Compound & Space group & System & Functional & Remark & Result \\
\hline
hexagonal La2O3 & - & lanthanum-site antimony, spin-polarized, total moment 0 μB at charge state +2 and 1 μB at charge state +1, not the lowest-energy structure but a metastable one at charge state +2 & DFT-HSE06 & one charge is never the lowest (negative U); such energies were too low in their lab check & photon energy of vertical emission on electron capture at charge +2, if radiative 1.57 eV; vertical photoionization energy for electron emission from charge state +1 4.68 eV \\
gas-phase reaction ZnCl2(NH3) → ZnCl2 + NH3 & - & - & a collision-limit estimate on CCSD(T)//PBE0-D3(BJ) & not checked against measurements & log10 k∞ (s⁻¹), upper bound, 300 °C 7.7 \\
Ti5Si3 film grown by thermal ALD from sequential TiI4 and Si2H6 exposures, in that order, on Si/Ti-terminated Ti5Si3(0001) & - & doses: 10 Pa for 2 s then 100 Pa for 10 s, with 5 s purges & a mean-field microkinetic model on r2SCAN+rVV10//rev-vdW-DF2 (worse than guessing on published processes) & this model missed its lab check; some by-products' volatility is assumed; self-limited growth, off the film's composition & net Si atom uptake per ALD cycle at 400 °C 2.4 atoms/nm²; net Ti atom uptake per ALD cycle at 400 °C 1.2 atoms/nm² \\
h-BN & P63/mmc & O on N's site next to a vacancy of B, at the measured lattice, charge -1, C2v symmetry & DFT-PBEsol & - & mean separation of the defect's oxygen atom from 2 neighbouring boron atoms 1.372 Å \\
Pd & #225 & 60° dislocation with Burgers vector 1/2⟨110⟩, 1/2⟨110⟩(111) slip system, dislocation line along ⟨110⟩, dipole array with a core–core distance of 24 Å & DFT-PBEsol & not checked against measurements; includes a splitting whose width the cell sets & dislocation core energy per unit length (core radius rc = b) 0.120 eV/Å \\
argutite (GeO2) & - & germanium-site technetium, charge +2, spin 1/2, about D2h symmetry, nucleus: O with 1 Tc at 1.88 Å and 2 Ge at 1.96 Å, 1.88 Å from the atom with the most spin, mean of 2 alike & DD-PBE0 on HSE06 geometries & - & a_iso(¹⁷O) 1.72 MHz; anisotropic ¹⁷O hyperfine coupling constant b (A∥ = a + 2b) 1.78 MHz; nuclear quadrupole coupling constant of ¹⁷O 3.86 MHz; net spin within the atom's Voronoi cell -0.011 electrons \\
Ga-Zn-O in the amorphous phase (Ga:Zn at. ratio 1:5) & - & O atom (bonded to 4 Zn; 3.87 Å from the defect) at interstitial H (charge +1; as a hydroxyl; nearest metals Zn at 2.4 Å, Ga at 2.5 Å, Zn at 2.6 Å, Ga at 2.6 Å and Zn at 2.8 Å) & DFT-r2SCAN & not checked against measurements; a learned potential made the glass; without the cell's charged background, about 0.2 eV higher per unit of positive charge; with the core hole its sign may differ & O 1s binding energy shift without final-state effects, relative to the O average in the defect-free film -0.07 eV; initial-state contribution to the O 1s binding energy shift, referenced to the same atom with no defect present 0.14 eV \\
monoclinic HfO2 & P21/c & Lu on Hf's site next to a vacancy of O, on the O site with 3 Hf neighbours at a mean 2.08 Å, net spin 1 μB at charge 0 and 0 μB at charge -1 & DFT-r2SCAN & this method missed its lab check & (0/1-) level relative to the valence band maximum 3.79 eV; (0/1-) level's depth below the conduction band minimum 0.80 eV \\
gas-phase reaction Hf(N(CH3)2)4 + C6H5OH → Hf(OC6H5)(N(CH3)2)3 + HN(CH3)2 & - & second reactant: a molecular model of a phenolic hydroxyl; surface modeled: an oxidised carbon mask, or a resist & PW6B95-D3(BJ)//ωB97X-D3(BJ) & not checked against measurements & 298 K reaction enthalpy -80.8 kJ/mol \\
the aqueous cleavage of the Si-Si bond of Si(OH)3-SiH2PH2 (a cluster model of phosphorus-doped silicon) by water & - & 3 further explicit waters, in pure water, associative path & LC-ωPBE-D3(BJ)/SMD//B3LYP-D4 & this method missed its lab check; in ωB97M-V/SMD it lies below a neighboring minimum, so is no barrier from that side & ΔG of TS1 for Si-O bond formation at 25 °C with respect to the separate reactants 56.5 kJ/mol; free energy of the third transition state (2 hydrogen transfers) relative to the isolated reactants at 25 °C 75.9 kJ/mol \\
a-In–Ga–Zn–O with cation ratio In:Ga:Zn = 2:1:1 & - & Ga atom (bonded to 4 O; 3.70 Å from the defect) at interstitial H (charge -1; as H on metal; nearest metals In at 1.8 Å, In at 2.7 Å, Zn at 2.8 Å, Zn at 2.9 Å and Zn at 3.5 Å) & DFT-r2SCAN & such values missed their lab check; a learned potential made the glass; usually not the lowest form at this charge; the sign means little, as η is near 1 & C_Q (e²qQ/h) of ⁷¹Ga -10.3 MHz; EFG asymmetry parameter η 0.90 \\
β-Ga2O3 & #12 & complex of gallium-site lithium and oxygen-site nitrogen, charge +1, spin 1, on the Ga site with 4 O at a mean 1.84 Å and the O site with 3 Ga at a mean 1.91 Å, about C1 symmetry, nucleus: N with 1 O at 1.27 Å, 1 Ga at 2.20 Å and 1 Li at 2.36 Å, part of the defect and with the most spin & DFT-HSE06 & - & ¹⁴N Fermi contact hyperfine constant 30.1 MHz; dipolar hyperfine coupling T of ¹⁴N (A∥ = A_iso + 2T) -20.0 MHz; ¹⁴N NQCC 2.03 MHz; EFG asymmetry parameter η 0.77; net spin within the atom's Voronoi cell 1.397 electrons; s contribution to the site's PAW-sphere spin magnetisation 0.038 electrons \\